Crystal & Symmetry & System & Theory & Remark & Result \\
\hline
V2H & I41/amd & ε_biax = -3% in the (001) plane & GGA-PBEsol & doubtful & ΔE vs. the undeformed cell 23.64 meV atom⁻¹ \\
ordered InP0.25As0.75 & P-43m & [111] axis strained by +1.6%, remaining dimensions unchanged & PET-OMAD-S (machine-learned potential) & - & ΔE vs. the undeformed cell 2.270 meV atom⁻¹; axial stress under uniaxial loading (tensile positive) 1.630 GPa \\